DFT results

At the r²SCAN+U level, Bi4Co6O19 (R3) shows an average volume per atom of 10.8 Å^3/atom.
At the r2SCAN level, CsRbSiO₃ (C2/m) shows an average volume per atom of 19.6 Å^3/atom.